Simulation summary

The (010) surface of Ca2PdCuAl4 in Amm2 (10.4 Å film) was studied in HISS, where its calculated bandgap energy equals 0.00 eV.
Ag5Cu2(11-20) surface in R-3m (7.0 Å thin film) was studied in DFT (LDA), where its calculated bandgap energy equals 0.00 eV.
LaIrCoO6 in P312 was studied in DFT (r2SCAN), where its calculated bandgap energy equals 0.00 eV.
SiSe2 in I-42d was studied in hybrid DFT (HSE06), where its calculated bandgap energy equals 3.43 eV. In experiments on SiSe2 (phase not stated), the band gap is 2.4 eV.